{"formula": "trigonal GeSi3", "sg": "P3m1", "case": "+1.6% biaxial (0001) strain at constant perpendicular cell length", "xc": "DFT (PBEsol)", "remark": "doubtful: the gap is so narrow that the bands may be inverted", "hole mass (harmonic mean over directions) [m_e]": 0.183}